r²SCAN+rVV10 shifted to the HSE06 gap gives LiInPaCl6 (space group P-31c) a RI (long-wavelength limit) of 1.76, a high-frequency relative permittivity of 3.10, an index of refraction n for 589 nm light of 1.79, a double refraction at long wavelengths of 0.005, a birefringence at 589 nm of 0.007 and an Abbe number of 33. r²SCAN+rVV10 shifted to the HSE06 gap predicts that Tl₂Nb₃Br₉ (space group C2/m, #12) has a RI (long-wavelength limit) of 2.68, a high-frequency relative permittivity of 7.16, an index of refraction n for 589 nm light of 2.46, a double refraction at long wavelengths of 0.009, a birefringence at 589 nm of 0.131 and a photon energy at which the direct absorption coefficient reaches 1 μm⁻¹ of 1.43 eV.